First-principles data

crystal	space group	functional	remark	result
Tl2CdO2Cl4	C2/m	HSE06	-	calculated smallest direct band-gap energy E_g,dir 2.86 eV
tetragonal URh2Cd2	I4/mmm	r²SCAN	-	signed distance to the hull of all other phases (positive above) 70 meV/atom; D(E_F) 0.56 per eV per atom
as-grown cubic BN with 10^18 cm⁻³ Ge doping (growth conditions: 900 °C, anion share 0)	-	VASP (PBEsol with hybrid band edges)	an upper limit	base-10 logarithm of the hole concentration per cm³ 0.0000; solid solubility as log10(atoms/cm³) 10.00
rhombohedral RaNi12B6	R-3m	r²SCAN	-	volume per atom 10.6 A^3/atom
Al2O3: the α-Al2O3(0001) surface with 1 O and 3 H added, structure 1d24f5	-	our DFT code (PBEsol)	-	energy relative to the starting structure 0.05 eV
CuGaSe2:Be (N_Be = 10^20.2 cm⁻³, T_growth = 950 °C, anion share = 0, Cu share = 0.4)	-	our DFT code (r²SCAN)	-	base-10 logarithm of the hole concentration per cm³ 20.49; acceptor depth 0.0408 eV; supersaturation expressed as a chemical potential difference -0.250 eV
tetragonal Pd2ZnH2 (101)	I4/mmm	PBE	-	E_surf 0.80 J/m²
Rb2CaMgCl6	I4/m	HSE06	-	calculated energy gap 6.71 eV
MoS2, doped with 10^19 cm⁻³ Nb, grown at 700 °C with anion share 0.7	-	VASP (PBEsol)	in holes, at the solubility limit	log10 of the doping limit in cm⁻³ 20.64
tetragonal Th2NiC2	I4/mmm	r²SCAN+rVV10	-	heat of formation -0.47 eV/atom
tetragonal CuAlSiSe4 (001)	I-4	r²SCAN+rVV10	-	ionisation energy I at the semilocal level 5.00 eV; electron affinity E_ea calculated with a semilocal XC functional 3.33 eV
rhombohedral KTiS2	R-3m	PBE	-	volume per atom 21.1 A^3/atom
Si: silicon with 2 B and 1 Pt added, and 1 Si removed, in charge state −2, structure b0d39d	-	our DFT code (PBEsol)	-	energy relative to the starting structure 0.01 eV
schafarzikite-type ZnSb2O4	-	r²SCAN	-	density 5.68 g/cc; signed distance to the hull of all other phases (positive above) -9 meV/atom; crystal binding energy relative to isolated atoms 4.01 eV/atom
surface of HO–Si(CH2)–O–Si–CCH dimer units strained to ε = +1.5%	-	PBE	-	strain and steric energy 0.96 eV per dimer
SnSe:Na (N_Na = 10^19.9 cm⁻³, T_growth = 540 °C, anion share = 1)	-	VASP (PBEsol)	-	base-10 logarithm of the hole concentration per cm³ 20.26; log10 of the compensating charge density in e/cm³ 14.15